| Crystal | Case | Theory | Remark | out-of-plane IR intensity per cell [km/mol] |
|---|---|---|---|---|
| otherwise hydrogen-terminated Si(110) surface | band of the bend of SiH bonded to three Si (the lower in wavenumber of 2 such; 2 modes per cell) at the reacting site after the step Si2H6(g) → SiH3* + SiH3* (at two bonded surface atoms (bare Ge and bare Ge)), simulation cell of 1.3 nm² | PBEsol | not checked against measurements; the product may have lower forms | 0.7 |
| amorphous SiO2 surface with 4.1 OH groups per nm² | band of the Si-O stretch of OH bonded to Si (mixed with the motion of the slab's own bonds; the higher in wavenumber of 2 such; one mode per cell) at the reacting site before the step O-H* + Si(nPr)Cl3 → O-Si(nPr)Cl2* + HCl, simulation cell of 1.5 nm² | PBEsol | not checked against measurements; one small patch, and a learned potential made the glass | 52 |